| Formula | Symmetry | Case | Theory | Volume [Å³ per atom] |
|---|---|---|---|---|
| ordered La₃N₂Te₀.₅S₀.₅ | C2/m | - | DFT-LDA | 21 |
| Ga4Al3PAs6 | R3m | -1.5% uniaxial strain along [0001] | SevenNet-0 (machine-learned potential) | 23 |